## vacant O site near the boundary between SiO2 and GaN(1-100), d = 4.3 Å from interface 2 into a-SiO2, local coordination 2 × Si
HSE06 results
remark: one site in one model
total spin magnetization in charge state +2: 0.00 μ_B
shortest distance between Si atoms on opposite sides of the vacancy, charge state +2: 5.37 Å

## alpha-aluminum(III) oxide, C_{Al}-O_{i} associate, charge +2, C1 symmetry, local vibrational mode: the highest of 5
PBEsol at r2SCAN's lattice results
remark: its lab check passed, but had no case like this
harmonic vibrational frequency: 1142 1/cm

## an interstitial O2 molecule in amorphous In-Ga-Zn oxide (In:Ga:Zn = 1:1:4), at a site beside a void where it rests at charge 0 as a triplet O2 molecule, with O bonded to Zn at 2.44 Å, and O bonded to no metal, Fermi level at the conduction band minimum, against O2 gas
DD-PBE0 results
remark: a learned potential made the glass; not checked against measurements, and a related check on crystals missed; without dispersion; one site in one model
ΔEf (charge 0): 1.09 eV
ΔEf (charge -1): -0.37 eV
ΔEf (charge -2): -1.11 eV

## reaction RhO(EtCp)* → RhO* + (EtCp)* on Rh(211)
rev-vdW-DF2 results
remark: this method missed its lab check; a bond is so stretched that an adsorbate may be little more than its pieces; the saddle has no imaginary mode on a rigid slab; the barrier may be far too high, as the path may not begin at the reactant's lowest pose
activation barrier relative to the adsorbed reactant: 0.31 eV

## *Ir(CH2CHCH2) → *Ir(CH2CCH2) + *H over Ir(111)
harmonic transition-state theory on rev-vdW-DF2 results
remark: this method missed its lab check on barriers
log10(kf/s⁻¹) at 200 °C: 3.1
log10(kf/s⁻¹) at 300 °C: 4.7
log10(kf/s⁻¹) at 400 °C: 5.8
300 °C reverse rate constant per site at unit coverages, log10(k/s⁻¹): 7.4

## gas-phase reaction ZrF4(NCMe) → ZrF4 + MeCN, NCMe: acetonitrile
ωB97M(2)//PBE0-D3(BJ) results
remark: not checked against measurements
DH_298 (bond dissociation enthalpy): 71.9 kJ mol⁻¹

## tBuCOOH adsorbed on amorphous SiO2 with 2.1 OSiMe3 and 2.1 OH per nm², coverage 0.69 × 10¹⁴ cm⁻², molecular state
r2SCAN+rVV10 results
remark: distant slab atoms move, so it may depend on the cell's size; one small patch, and a learned potential made the glass; the surface is metastable, as it has a lower form; at best metastable, as a reacted form is lower in r2SCAN+rVV10
energy cost of deforming the surface to its adsorbed geometry: 0.33 eV
molecular deformation energy on adsorption: 0.10 eV
adsorbate-surface interaction energy relative to the deformed fragments: -1.29 eV
nonlocal dispersion component of E_ads: -0.31 eV

## bare Ru(0001), reaction Ru(PhEt)(Et-chd) → Ru(PhEt)* + Et-chd* (Ru(PhEt)(Et-chd) = (1-ethyl-1,4-cyclohexadiene)(ethylbenzene)ruthenium) at a full inhibitor layer of acetylacetone (enol) (bound by Hacac → C5H7O2* + ½ H2; 2.5 per nm²), 1.57 nm² cell, gas at 10 Pa
transition-state theory on r2SCAN+rVV10 results
remark: not checked against measurements; from a constrained structure, not a true saddle; the inhibitors move aside, over an unknown barrier; with estimated vibrations
log10 of the first-order pre-exponential factor for reaction of the adsorbed species in s⁻¹ at 250 °C: 15.0
log10 k_fwd (k_fwd in s⁻¹, adsorbed reactant) at 250 °C: -23.7

## bcc Mo(110) / D022 Al3Hf(112) junction, bottom-to-top order, commensurate at 12:3 surface unit cells, ≤0.8% strain, close-packed directions aligned
r²SCAN results
remark: an idealized interface
interface plane spacing, Mo (lower) / Al3Hf (upper): 2.27 Å
shortest Mo-Al distance between the lower Mo and the upper Al3Hf: 2.62 Å
shortest Mo-Hf distance between the lower Mo and the upper Al3Hf: 2.74 Å

## amorphous In-Ga-O with In:Ga = 1:1, O atom (bonded to 4 In; 3.40 Å from the defect) at interstitial H (charge +1; as a hydroxyl; nearest metals Ga at 2.4 Å, In at 2.7 Å, Ga at 3.0 Å, Ga at 3.0 Å and In at 3.1 Å)
r²SCAN results
remark: not checked against measurements; a learned potential made the glass; without the cell's charged background, about 0.2 eV higher per unit of positive charge; with the core hole its sign may differ
O 1s BE shift (initial state only) vs. mean O BE of the defect-free film: -0.01 eV
defect-induced initial-state shift in the O 1s binding energy of the same atom: 0.25 eV

## Sc–Lu pair (neutral atoms, isolated), head-on impact, CM-frame energies, lowest electronic state obtained
scalar-relativistic MP2 results
remark: not checked against measurements
distance of closest approach at 1 eV: 1.976 Å
distance of closest approach at 3 eV: 1.810 Å
distance of closest approach at 100 eV: 1.054 Å
distance of closest approach at 300 eV: 0.830 Å
distance of closest approach at 1000 eV: 0.606 Å

## vacant Si site near the boundary between HfO2 and a Si(001) substrate, 4-fold Si-coordinated site in Si, 1.7 Å away from interface 1, where the upper Si(001) face meets HfO2
HSE06 results
remark: one site in one model; the carrier is trapped on other atoms nearby; not converged with the cell's size; this method missed its lab check
effective correlation energy U_eff at charge state -1: 0.38 eV

## Sc6Pb5 (Ibam, orthorhombic), relaxed using the r2SCAN functional, c the shortest axis and b the longest
HSE06 results
G/A (ballistic) across (001): 0.161 ×10¹⁵ S/m²
G/A (ballistic) across (100): 0.164 ×10¹⁵ S/m²
G/A (ballistic) across (010): 0.159 ×10¹⁵ S/m²
G/A (ballistic) across (110): 0.169 ×10¹⁵ S/m²
G/A (ballistic) across (101): 0.168 ×10¹⁵ S/m²
G/A (ballistic) across (011): 0.168 ×10¹⁵ S/m²

## gas-phase H2O⁺ formation via e⁻ + SbCl3(OH2) → SbCl3 + H2O⁺ + 2e⁻
PBE0-D3(BJ)//ωB97X-D3(BJ) results
remark: not checked against measurements
thermochemical reaction threshold ΔE(0 K): 12.71 eV

## short-circuited Mo(110)/Hf0.5Zr0.5O2(001)/Mo(110) capacitor with a polar Pca2_1 film, 8 cation planes thick, ordered alloy, bcc Mo strained to fit the film, abrupt single-domain model, polarization counted from cubic fluorite, with 1 O added for each outermost cation at its top interface
PBEsol on r2SCAN+rVV10 geometries results
remark: not checked against measurements; such voltages were far off in lab checks, mostly with the wrong sign
V_built-in (top-electrode minus bottom-electrode electron barrier, zero electric displacement): 0.24 V

## amorphous Al2SiO5, reaction Si-O + HF → Si-F + H-O of one molecule with one Si-O bond, at one 1.57 Å bond picked for a low transition state, with the attacked Si bonded to 4 O, and the leaving O to 1 Si and 1 Al at an angle of 121° to the bond
PBE0-D3(BJ) on r2SCAN+rVV10 geometries results
remark: a learned potential made the glass; the attacked bond doesn't fully break
calculated gamma-point energy gap of the simulation cell at the TS geometry: 6.62 eV
calculated HOMO–LUMO gap of the product cell at Γ: 6.61 eV

## Langmuir–Hinshelwood step WF6* + BH2* → WF5* + BH2F* on W(110)
optB88-vdW//rev-vdW-DF2 results
remark: this method puts whole depositions too far uphill; an adsorbed state has a lower form, perhaps behind a barrier
reaction energy with each species adsorbed separately: -1.64 eV

## wurtzite zinc monoxide, Ge_{Zn}
DD-RSH-CAM + a hydrogenic model with r2SCAN's band mass results
remark: the host's gap may be too wide
(+2/+1) double donor level above the valence band: 3.81 eV
(+2/+1) double donor level below the conduction band: 0.13 eV
(+1/0) donor level above the valence band: 3.91 eV
(+1/0) donor level below the conduction band: 0.03 eV

## wurtzite GaN (P63mc), Si on Ga's site next to a vacancy of Ga, charge +1, spin 3/2, about C1 symmetry, nucleus: Si with 4 N at 1.71 to 1.81 Å, part of the defect, 5.15 Å from the atom with the most spin
r2SCAN on HSE06 geometries results
remark: a state with opposed spins is lower; the ground state is unsure
atomic spin population (Voronoi partitioning): 0.000 electrons

## N on Se's site beside N on Se's site across the layer in free-standing monolayer 2H-WSe2
dielectric-dependent range-separated hybrid r2SCAN results
remark: such values missed their lab check
(0/-1) acceptor level above the valence band: 1.46 eV
(0/-1) acceptor level below the conduction band: 1.12 eV
defect level ε(0/-1) with respect to the vacuum level: -4.31 eV
(-1/-2) double acceptor level above the valence band: 1.96 eV
(-1/-2) double acceptor level below the conduction band: 0.62 eV
defect level ε(-1/-2) with respect to the vacuum level: -3.81 eV

## aqueous scission of the germanium–oxygen bond in Ge(OH)3-OGe(OH)3 (a molecular model for GeO2) by HF in the presence of H3O⁺, associative mechanism, 3 additional explicit waters, preformed etchant complex at 1 mol/L
ωB97M-V/SMD//B3LYP-D4 results
remark: this method missed its lab check
largest free energy barrier at 25 °C measured from the reactants or any preceding minimum: 32.9 kJ mol⁻¹
base-10 logarithm of the per-bond Eyring rate in s⁻¹ at 25 °C and a pre-associated etchant concentration of 1 mol L⁻¹: 7.0

## zincblende Si0.5Ge0.5, V_{Si}, an ordered alloy, charge -1, spin 3/2, about Td symmetry, nucleus: Ge with 4 Si at 2.40 to 2.41 Å, 4.07 Å from the atom with the most spin, mean of 12 alike
r2SCAN on HSE06 geometries results
atomic spin population (Voronoi partitioning): 0.033 electrons

## an O vacancy near the interface of Si4O5N2 on Si(001), 0.3 Å into the amorphous Si4O5N2 from interface 1, total charge 0, reaction: Si-Si + H2 → Si-H + H-Si
r2SCAN + harmonic transition-state theory results
remark: one path at one site in one model; only H's modes are counted; no tunnelling; not checked against measurements
hydrogen-to-deuterium isotope effect on the forward reaction rate at 125 °C: 2.2
hydrogen-to-deuterium isotope effect on the forward reaction rate at 400 °C: 2.0
kr,H/kr,D at 125 °C: 2.4
kr,H/kr,D at 400 °C: 1.8

## Cu2O(100) with 5.6 bridging OH per nm² (a model of copper's native oxide), carrying the product of O-H* + Ru(PhEt)(Et-chd) → O-Ru(PhEt)(Et-chd·H)*, reaction Ru(PhEt)(Et-chd·H)* + H2 → RuH(PhEt)(Et-chd·H)* + H* (with that H on an atom that held the fragment), 1.43 nm² periodic slab model
HSE06-D3(BJ)//r2SCAN+rVV10 results
remark: not checked against measurements; a product has no bond to the surface, and might desorb; other bonds change too
energy change of reaction from isolated reactants to adsorbed products: -1.30 eV

## O at the Σ17 (410)[001] symmetric tilt grain boundary in fcc Cu, interstitial, 3.79 solute atoms/nm²
LAK + Landauer transport results
remark: the same calculation in r2SCAN missed its lab check on pure metals' clean boundaries; may not be converged
ΔγGB (specific resistance change from the clean GB): 0.547 fΩ m²
resistance-area product: 0.680 fΩ m²
average probability of electron reflection: 43.5 %
Landauer conductance per unit area: 0.6401 ×10¹⁵ S/m²

## gaseous Au(C2H4)⁺, singlet, cation of: (ethylene)gold
ωB97X-D3(BJ) results
Au–C interatomic distance (central atom to ligand): 2.195 Å

## H_i in a-In-Ga-O (In:Ga = 1:5), N = 180 atoms, sample 3
r2SCAN + transition-state theory results
remark: a learned potential made the glass; the activation energy is too high, to judge by measurements
common logarithm of the defect's diffusion coefficient in cm² s⁻¹, charge state +1, 100 °C: -21.7
common logarithm of the defect's diffusion coefficient in cm² s⁻¹, charge state +1, 200 °C: -17.2
common logarithm of the defect's diffusion coefficient in cm² s⁻¹, charge state +1, 300 °C: -14.3
common logarithm of the defect's diffusion coefficient in cm² s⁻¹, charge state +1, 400 °C: -12.3

## amorphous In-Zn-O with In:Zn = 1:3, In atom (neighbours O at 2.15, 2.20, 2.23, 2.31, 2.31 and 2.42 Å; nearest metal Zn at 2.99 Å; 2.22 Å from the defect) at an O vacancy (charge +1; the missing O was bonded to 1 In and 3 Zn; nearest metals Zn at 1.9 Å, Zn at 2.0 Å, Zn at 2.1 Å, In at 2.2 Å and Zn at 3.1 Å)
LAK on r2SCAN geometries results
remark: not checked against measurements; a learned potential made the glass; it may ionize in a larger cell; the isotropic part lacks core polarization; this form is never the stable one in HSE06
isotropic hyperfine constant A_iso of ¹¹⁵In: 211 MHz
weakest principal hyperfine coupling to the indium-115 nucleus: 194 MHz
principal ¹¹⁵In hyperfine coupling constant of intermediate magnitude: 194 MHz
largest-magnitude principal value of the ¹¹⁵In hyperfine tensor: 245 MHz

## F on O's site in amorphous In-Ga-Zn oxide (In:Ga:Zn = 2:1:1), at an O site originally bonded to Ga at 1.87 Å, In at 2.10 Å, In at 2.25 Å, Fermi level at the conduction band minimum, against ½F2 and ½O2
HISS results
remark: a learned potential made the glass; not checked against measurements; one site in one model
ΔEf (charge +1): -0.88 eV
ΔEf (charge -1): 0.70 eV

## fluorinated monoclinic HfO2(-111), with 18.3 F per nm², Cl atom (bonded to Mo; one of 2 alike) of intact adsorbed MoO2Cl2, coverage 0.76 per nm²
r2SCAN+rVV10 results
remark: the surface is metastable, as it has a lower form; a bond of the surface opens
bonded Cl–Mo distance: 2.24 Å
height z (z = 0 at the top heavy atom of the adsorbate-free surface): 2.1 Å

## N on O's site with added H near the interface of amorphous SiO2 on amorphous InGaZnO4 (model 2), 1.5 Å into the amorphous InGaZnO4 from interface 1
r²SCAN results
remark: one site in one model; one charge is only metastable; the glass itself may hold the carrier; the passivant doesn't stay bonded at the defect; the same calculation in HSE06 missed its lab check
defect level (+1/0) above EV of a-InGaZnO4: -0.24 eV

## gas-phase protolysis Co(tmeda)Cl2 + CH3OH → Co(tmeda)(CH3O)Cl + HCl, tmeda: tetramethylethylenediamine
collision-limit rate theory on ωB97M-V//ωB97X-D3(BJ) results
remark: this method missed its lab check on rates; no saddle was found, and the real rate may be far lower
log10 k∞ at 100 °C (upper limit, k∞ in cm³ molecule⁻¹ s⁻¹): -23.3
log10 k∞ at 200 °C (upper limit, k∞ in cm³ molecule⁻¹ s⁻¹): -20.4
log10 k∞ at 300 °C (upper limit, k∞ in cm³ molecule⁻¹ s⁻¹): -18.6
log10 k∞ at 400 °C (upper limit, k∞ in cm³ molecule⁻¹ s⁻¹): -17.3